Calculated properties

Calculations on interstitial O near the interface of monoclinic ZrO2(001) on amorphous SiO2 (4.1 Å into the amorphous SiO2 from interface 1, bonded to 2 Si at charge 0, bonded to 2 Si at charge -2) with TASK (remark: one site in one model; shallow levels aren't counted; includes a wider rearrangement of the stack; the defect moves or rebonds away from this site; its depth differs with its charge) yield an equilibrium defect charge state for E_F at the monoclinic ZrO2 VBM of 0.00 e and a stable charge with the Fermi level at the CBM of monoclinic ZrO2 of -2 e.